First-principles data

Task: estimate the r2SCAN+rVV10 result for the reaction O-[C5H13O2Si]* + Hf(OtBu)4 → O-Hf(OtBu)3* + [C5H13O2Si]OtBu* (Hf(OtBu)4 = tetrakis(tert-butoxo)hafnium) at a full inhibitor layer of trimethoxy(propyl)silane (bound by Si(nPr)(OMe)3 + H* → SiC5H13O2* + CH4O; 2.5 per nm²), less one molecule per cell, on a-HfO₂ with a surface OH coverage of 6.7 per nm² (surface cell area 1.19 nm²) (remark: an unconfirmed saddle; one patch of a glass that a learned potential made).
Answer: q_Bader of the reacting Si atom at the transition state 3.22 e and q_Bader of the reacting Hf atom at the transition state 2.71 e

Q: What does rev-vdW-DF2 give for Ir(CH2CHCCH2)Cp adsorbed on Ir(111)?
A: The nearest-neighbour distance from adsorbate Ir to surface Ir is 2.56 angstrom, the shortest C-Ir distance (adsorbate C, surface Ir) is 2.12 angstrom, the largest Ir-C bond length inside the adsorbate is 2.26 angstrom and the d_max(C-C) within the adsorbate is 1.49 angstrom.

Q: What does transition-state theory on rev-vdW-DF2//r2SCAN+rVV10 give for the reaction HfCp(NMe2)3 → Hf(C5H5)(NMe2)2* + NMe2* (HfCp(NMe2)3 = (cyclopentadienyl)tris(dimethylamido)hafnium) at a full inhibitor layer of hexanethiol (bound by HexSH → C6H13S* + ½ H2; 6.1 per nm²), less one molecule per cell, on clean W(110) (1.48 nm² slab cell, gas phase at 10 Pa) (remark: not checked against measurements; from a constrained structure, not a true saddle; the final products' energy is unknown; the inhibitors move aside, over an unknown barrier; the reference layer relaxed to a lower form; with estimated vibrations)?
A: The log10(r_net / s⁻¹) per site at 150 °C, competing reactions neglected is -108.2, the log10(r_net / s⁻¹) per site at 250 °C, competing reactions neglected is -88.9 and the log10(r_net / s⁻¹) per site at 350 °C, competing reactions neglected is -75.8.

Q: What does ωB97M-V without VV10//ωB97X-D3(BJ) give for gaseous Ta(GeH3)Cl4 (name: tetrachloro(germyl)tantalum) (remark: not checked against measurements)?
A: The mean static electronic polarisability is 20.3 Å³.

Task: estimate the ωB97M-V//ωB97X-D3(BJ) result for the gas-phase dissociative electron attachment e⁻ + PH2(tBu) → PH(tBu)⁻ + H (remark: not checked against measurements).
Answer: 0 K thermochemical threshold energy 2.38 eV

Task: estimate the r2SCAN+rVV10//rev-vdW-DF2 result for the reaction TiCpCl2* → TiCpCl* + Cl* on Al-terminated Al3Ti(110) (remark: the same calculation in rev-vdW-DF2 missed its lab check; may include the slab's own magnetism; the top lies below the separated reactants or products).
Answer: activation barrier relative to the adsorbed reactant 0.32 eV

Q: What does r2SCAN ΔSCF on r2SCAN+rVV10 geometries give for a surface Ru atom (bonded to O and 9 Ru, and to In of the adsorbate; 1.2 Å below the adsorbate-free surface's top heavy atom; one of 3 alike) beside reacted InMe3 (split into CH3In (on Ru) and 2 × CH3 (on Ru)) on (0001) face of ruthenium with 25% of its hcp hollows filled by oxygen in a 2×2 superstructure (coverage = 0.99/nm2) (remark: its lab check passed, but had no case like this; other products may be lower)?
A: The Ru 3d5/2 core-electron binding energy (CEBE) from EF on a scale anchored to one measured line is 279.89 eV, the Ru 3d5/2 CLS relative to the substrate component is -0.11 eV, the Ru 3d5/2 initial-state shift vs. the substrate line is -0.04 eV and the final-state contribution to the Ru 3d5/2 core-level shift relative to the substrate peak is -0.07 eV.

Q: What does LAK ΔSCF on r2SCAN geometries give for an O atom (neighbours Zn at 1.99 Å (which has 4 O), In at 2.09 Å (5 O), In at 2.18 Å (6 O)) in amorphous indium zinc oxide with an atomic In:Zn ratio of 1:2 (melt-quench model no. 1, without defects) (remark: not checked against measurements; a learned potential made the glass)?
A: The O 1s core-level binding energy shift relative to the O average in the defect-free film is -0.39 eV.

Q: What does RPBE//r2SCAN+rVV10 give for the reaction Hf(acac)3* + F* + Hacac(g) → Hf(acac)4* + HF(g) at a top Hf atom (originally bonded to 6 F) on a-HfF₄ (1.39 nm² supercell) (remark: not checked against measurements; a state may be metastable; crowded by its periodic images; includes a rearrangement of the surface; one site of one small amorphous model)?
A: The ligand-uptake reaction energy is 0.97 eV.

Q: What does PBEsol give for monoclinic (P21/c) ZrO2 with Al on 6.25% of the cation sites and compensating vacancies on 1.56% of the O sites (clamped to the polar phase's (001) plane at -1% biaxial strain, in its own lowest orientation, one quasi-random Zr30Al2O63 cell) (remark: not checked against measurements)?
A: The ΔE relative to the polar Pca2_1 film is -34.3 meV per formula unit.

Q: What does r2SCAN-D4//ωB97X-D3(BJ) give for the gas-phase dissociative electron attachment e⁻ + YCl2(NCO) → YCl(NCO) + Cl⁻ (remark: not checked against measurements)?
A: The 0 K thermochemical threshold energy is 1.74 eV.

Task: estimate the RPBE result for grain-boundary Ti in fcc Cu (Σ9 asymmetric tilt, planes (111)/(1̄1̄5), axis [11̄0]) (Γ = 1/1.00 atoms/nm²) (remark: only its sign in r2SCAN was checked against measurements).
Answer: effect of solute on work of separation, per solute atom, Rice-Wang (positive = cohesion-enhancing, negative = embrittling), ground-state solute site on either fracture surface 0.11 eV

Q: What does ωB97M-V/SMD//B3LYP-D4 give for the aqueous cleavage of the Si-As bond of SiH2(OH)-AsH2 (a cluster model of arsenic-doped silicon) by water (pure water, 3 explicit water molecules added, direct reaction, no adduct formed) (remark: this method missed its lab check; the change with temperature is unreliable)?
A: The ΔG‡ at 80 °C (maximum rise in G from the reactants or any prior minimum) is 84.8 kJ/mol, the log10 of the pseudo-first-order Eyring rate constant per bond in s⁻¹ at 80 °C in pure water is 0.3, the ΔG‡ at 160 °C (maximum rise in G from the reactants or any prior minimum) is 96.3 kJ/mol and the log10 of the pseudo-first-order Eyring rate constant per bond in s⁻¹ at 160 °C in pure water is 1.3.

Q: What does transition-state theory with Eckart tunneling on ωB97M-V//ωB97X-D3(BJ) give for SiH₂I₂ + CH₃OH → SiH₂IOCH₃ + HI (gas-phase protonolysis) (remark: this method missed its lab check on rates; a lower saddle may exist)?
A: The base-10 logarithm of the high-pressure-limit probability of reaction per collision at 100 °C is -11.9, the base-10 logarithm of the high-pressure-limit probability of reaction per collision at 200 °C is -10.5, the base-10 logarithm of the high-pressure-limit probability of reaction per collision at 300 °C is -9.6 and the base-10 logarithm of the high-pressure-limit probability of reaction per collision at 400 °C is -9.0.

Task: estimate the r2SCAN+rVV10 result for MoO2Cl2 adsorbed on a full inhibitor layer of acetylacetone (enol) (bound by Hacac → C5H7O2* + ½ H2; 2.4 per nm²), less one molecule per cell, on clean Pt(111) (surface cell area 1.67 nm²).
Answer: minimum Cl(molecule)–Pt(surface) distance 2.41 angstrom, minimum Mo(molecule)–Pt(surface) distance 2.50 angstrom, vertical position of the precursor's Mo atom relative to the topmost non-hydrogen atom of the unperturbed layer, positive above -0.9 angstrom and total Bader charge of the adsorbed molecule -0.26 e

Q: What does LDA on r2SCAN+rVV10 geometries give for a freestanding Hf₀.₅Zr₀.₅O₂ membrane with (100) faces and 6 cation layers, derived from the polar oIII polymorph (Pca2_1) (polar axis c, Hf and Zr in alternate planes, 1×2 cell, bare, doped with 1 Ge for Hf per 51 Å² cell, dopants in the outermost cation layer at the face with the lower vacuum level before doping) (remark: not checked against measurements; the doped film is only metastable)?
A: The Ge dissolution energy from rutile-phase GeO₂, with monoclinic HfO₂ as by-product is -0.388 eV per Ge and the vacuum-level shift on doping at the face where the level was initially higher minus that at the face where it was initially lower is 0.07 eV.

Q: What does r2SCAN+rVV10 give for a gain peak (mostly the C-H stretch of CH3 bonded to N; the lower in wavenumber of 2 such) in the infrared difference spectrum (after less before, reacting groups only, field normal to the surface, 20 cm-1 line width) of the step Ge-H* + SiMe3(NMe2) → Ge-NMe2* + SiHMe3 on Ge(100)-(2×1), with one H on each dimer atom (1.3 nm² cell) (remark: not checked against measurements; this method's intensities are noisy on Si and Ge, and weak ones by twofold or more; the product may have lower forms)?
A: The IR intensity gain per cell, expressed as a single line of equal peak height is 16 km/mol.

Q: What does LAK on r2SCAN geometries give for an O atom (bonded to 2 In, 1 Ga and 1 Zn; 3.85 Å from the defect) at interstitial H (charge -1; as H on metal; nearest metals In at 1.9 Å, Zn at 2.1 Å, Ga at 2.1 Å, Zn at 2.3 Å and In at 3.1 Å) in a-InGaZnO₄ (remark: such values missed their lab check; a learned potential made the glass; usually not the lowest form at this charge)?
A: The C_Q(¹⁷O) is -3.16 MHz.

Q: What does r2SCAN on HSE06 geometries give for a N–H defect pair (N(O)–Hᵢ) in zincite (ZnO) (charge +1, spin 1/2, about Cs symmetry, nucleus: O with 4 Zn at 1.91 to 2.00 Å, 3.23 Å from the atom with the most spin, mean of 2 alike)?
A: The ¹⁷O quadrupole coupling constant is -0.80 MHz and the net unpaired spin inside the atomic Voronoi polyhedron is 0.027 electrons.

Task: estimate the r2SCAN + T-matrix and Boltzmann transport result for a vacancy on the O sublattice of beta-Ga₂O₃ [C2/m] (threefold-coordinated O site with two tetrahedral Ga neighbors, +2 charge state, free-carrier scattering neglected, defect concentration 1×10²⁰ cm⁻³, directionally averaged) (remark: this method missed its lab check on dopants that give free carriers; the defect's scattering is probably a little low; probably a little high, from the phonon mesh; a lower structure may have been missed; this charge state may not be the stable one).
Answer: relative decrease in lattice thermal conductivity κL at 300 K 26 % and increase in thermal resistivity at 300 K 19 m K/kW

Q: What does HSE06 on r2SCAN geometries give for a Ga atom (neighbours O at 1.85, 1.85 and 1.86 Å; nearest metal Ga at 3.10 Å; 1.73 Å from the defect) with the most spin in its sphere at an O vacancy (charge +1; the missing O was bonded to 1 In, 1 Ga and 2 Zn; nearest metals Ga at 1.7 Å, Zn at 2.2 Å, In at 2.4 Å, Zn at 2.9 Å and Ga at 3.2 Å) in amorphous indium gallium zinc oxide with an atomic ratio of In:Ga:Zn = 1:1:2 (remark: a learned potential made the glass; this form is never the stable one in HSE06)?
A: The s-channel spin population in the atom's projector augmented-wave sphere is 0.085 electrons, the np↑ − np↓ within the atomic PAW sphere is 0.105 electrons and the atomic d spin population ρd within the PAW radius is 0.009 electrons.

Q: What does harmonic transition-state theory on RPBE//rev-vdW-DF2 give for the reaction Mo(PhEt)2* + O* → Mo(PhEt)* + cyclo[C(CH2CH3)(O)CHCHCHCHCH]* on Mo(110) precovered with 4.6 O per nm² (1.75 nm² cell, PhEt: ethylbenzene) (remark: only an estimate, as no saddle converged; may be too fast, as any rise to the separated fragments isn't counted)?
A: The log10 of the site-normalized forward rate constant in s⁻¹ at unit coverages, 200 °C is -1.3, the log10 of the site-normalized forward rate constant in s⁻¹ at unit coverages, 300 °C is 1.1 and the log10 of the site-normalized forward rate constant in s⁻¹ at unit coverages, 400 °C is 2.8.

Task: estimate the HSE06 on r2SCAN geometries result for In2O3 (Ia-3) with H on 4.17% of the O sites (1.9×10²¹ cm⁻³) (periodic array of neutral dopants, at the undoped r2SCAN lattice, no spin-orbit coupling) (remark: not checked against measurements).
Answer: EF − EC (undoped host with the same number of electrons in jellium) 1.774 eV

Q: What does rev-vdW-DF2//r2SCAN+rVV10 give for the reaction O-[C3H9Si]* + InMe3 → O-InMe2* + [C3H9Si]Me (InMe3 = trimethylindium) at a full inhibitor layer of (dimethylamino)trimethylsilane (bound by SiMe3(NMe2) + H* → SiC3H9* + C2H7N; 2.8 per nm²) on amorphous SiO2 with 4.1 OH per nm² (1.45 nm² cell) (remark: not checked against measurements; one patch of a glass that a learned potential made; the slab has a lower form)?
A: The ETS − E(separated reactants) is 1.69 eV, the activation barrier from the adsorbed state is 2.12 eV, the ΔEr for forming the adsorbed products from the non-interacting reactants is -0.24 eV and the reaction energy to the fully separated products, referenced to the separated reactants is -0.16 eV.